{"compound": "sapphire (Al₂O₃)", "system": "ruthenium interstitial defect (Ruᵢ), charge +3, spin 1/2, about C1 symmetry, nucleus: O with 3 Al at 1.86 to 2.08 Å and 1 Ru at 1.93 Å, 1.93 Å from the atom with the most spin", "method": "r²SCAN on HSE06 geometries", "¹⁷O quadrupole coupling constant [MHz]": 4.17, "spin density integrated over the atom's Voronoi cell [electrons]": 0.043}
{"compound": "monoclinic ZrO₂", "system": "palladium replacing zirconium (PdZr), charge -3, spin 1/2, about C1 symmetry, nucleus: O with 3 Zr at 2.12 to 2.17 Å and 1 Pd at 2.26 Å, 2.26 Å from the atom with the most spin", "method": "HSE06 hybrid DFT", "remark": "the sign means little, as η is near 1", "¹⁷O quadrupole coupling constant [MHz]": 1.33, "EFG asymmetry (V_xx − V_yy)/V_zz": 1}
{"compound": "HfO2", "space_group": "Pca21", "system": "Sc on Hf's site next to Zr on Hf's site, charge 0, spin 1/2, about C1 symmetry, nucleus: O with 1 Zr at 2.02 Å, 1 Hf at 2.10 Å and 1 Sc at 2.16 Å, 2.69 Å from the atom with the most spin", "method": "r²SCAN on HSE06 geometries", "remark": "the electron may be partly the host's own", "¹⁷O quadrupole coupling constant [MHz]": -0.73, "spin density integrated over the atom's Voronoi cell [electrons]": 0.055}
{"compound": "zircon-type HfSiO₄", "system": "aluminum–fluorine defect pair (AlSi–FO), charge -1, spin 1/2, about Cs symmetry, nucleus: O with 1 Si at 1.63 Å and 2 Hf at 2.11 to 2.25 Å, 4.35 Å from the atom with the most spin, mean of 2 alike", "method": "DD-PBE0 on HSE06 geometries", "remark": "this charge is never the stable one; the sign means little, as η is near 1", "¹⁷O quadrupole coupling constant [MHz]": -2.83}